DFT results

crystal, symmetry, method, remark, ω_max(Γ) [cm-1]
CrRbSe2, P-3m1, SevenNet-0 (machine-learned potential), without LO-TO splitting, 227
Co2Pt3Ni, P-3m1, DFT-PBEsol, without LO-TO splitting, 273
AgRh2Sc3, P4/mmm, PET-OMat-S (machine-learned potential), without LO-TO splitting, 295
F6InNi, R-3, MACE-MPA-0 (machine-learned potential), without LO-TO splitting, 483